Calculated properties

At the PBEsol level, Bi_5 cluster adsorbed on Mo(110) (putative global minimum, unreacted with the surface) (remark: the same calculation in r2SCAN+rVV10 missed its lab check; a larger cell may hold a lower, longer shape) shows an average adatom–adatom binding energy per atom of the cluster, isolated-adatom reference (positive = attractive) of -0.09 eV, a reaction energy for cluster(N) → cluster(N−1) + isolated adatom, all adsorbed of -0.03 eV, an Eb = (E_slab + n E_atom − E_cluster/slab)/n of 4.55 eV and a ΔE of fission into supported clusters of size 3 and 2 of -0.13 eV.
At the HSE06 level, F_O–H_i in zircon-type ZrSiO4 (global-minimum configuration found for each charge state) (remark: the pair may not be bound; not checked against measurements) shows a defect level E(+2/0) − Ev, hydrostatic strain with ΔV/V₀ = -1.5% of 3.944 eV, a defect level E(+2/0) − Ev, hydrostatic strain with ΔV/V₀ = +1.5% of 3.986 eV, a (+2/0) charge transition level above the VBM at -2% biaxial strain in the (001) plane of 3.895 eV, a (+2/0) charge transition level above the VBM at +2% biaxial strain in the (001) plane of 4.019 eV, a (+2/0) charge transition level above the VBM at -1% strain under uniaxial stress along [100], most favorable defect orientation of 3.988 eV and a (+2/0) charge transition level above the VBM at +1% strain under uniaxial stress along [100], most favorable defect orientation of 4.020 eV.
At the ωB97M-V//ωB97X-D3(BJ) level, the gas-phase reaction HfCp2Cl2 + Si(OH)(CH3)(OSiH3)2 → Hf(OSi(CH3)(OSiH3)2)Cp2Cl + HCl (second reactant: a molecular model of a silanol beside a methyl; surface modeled: a low-k organosilicate) (remark: not checked against measurements; the saddle lies below the separated products) shows a singlet TS enthalpy relative to isolated reactants (T = 298 K) of -15.4 kJ mol⁻¹.
At the transition-state theory on rev-vdW-DF2//r2SCAN+rVV10 level, (benzene)(1,3-cyclohexadiene)ruthenium adsorbed on a full inhibitor layer of bis(dimethylamino)dimethylsilane (bound by SiMe2(NMe2)2 + H* → SiC4H12N* + C2H7N; 0.7 per nm²) on methylated amorphous SiO2 (a model of SiOCH), with 2.8 Si-CH3 and 1.4 OH per nm² (1.45 nm² cell) (remark: not checked against measurements; one patch of a glass that a learned potential made; the slab may have a lower form; with estimated vibrations) shows a 150 °C rate constant for desorption as the intact molecule, as log10(k/s⁻¹) of 12.0.
According to r2SCAN, a Zn atom (bonded to 3 O; to 4 O without the defect; 3.05 Å from the defect) at an O vacancy holding one H (charge -1; as H on metal; the missing O was bonded to 1 In and 3 Zn; nearest metals Zn at 1.7 Å, In at 2.0 Å, Zn at 2.3 Å, Zn at 3.1 Å and Zn at 3.2 Å) in amorphous InGaZnO4 of low density (4.75 g/cm³) (remark: not checked against measurements; a learned potential made the glass; it may ionize in a larger cell; metals trap two of the electrons, and in HSE06 such forms are almost never as stable as charge +1; without the cell's charged background, about 0.2 eV higher per unit of positive charge; with the core hole its sign may differ) has a Zn 1s XPS binding energy shift (initial-state approximation) referenced to the mean of all Zn sites in the defect-free film of 0.97 eV and a Zn 1s BE shift (initial state only, same atom, defective minus pristine) of 0.34 eV.
At the r2SCAN+rVV10 level, an O atom (bonded to 3 Ru of the surface) of reacted N2O (split into N2 (on Ru) and O (on Ru)) on Ru(0001)-(2×2) with 0.25 ML of O in hcp sites (0.99 nm⁻² coverage) (remark: other products may be lower) shows a shortest O–Ru bond length to the surface of 1.96 angstrom, a d_max(O–Ru) to the surface of 2.01 angstrom and a height z (z = 0 at the top heavy atom of the adsorbate-free surface) of 0.1 angstrom.
According to a collision-limit estimate on CCSD(T)//PBE0-D3(BJ), the gas-phase reaction NbBr4 → NbBr3 + Br (remark: not checked against measurements) has a common logarithm of an upper bound on the high-pressure-limit rate constant in s⁻¹ at 200 °C of -19.7, a common logarithm of an upper bound on the high-pressure-limit rate constant in s⁻¹ at 300 °C of -13.2 and a common logarithm of an upper bound on the high-pressure-limit rate constant in s⁻¹ at 400 °C of -8.6.
At the HSE06 level, interstitial Ni in HfO2 in Pca21 (remark: a lower state may be missing; a charge may not be stable; the carriers may be the host's own; this method missed its lab check) shows a highest thermodynamically stable charge state of 4 e.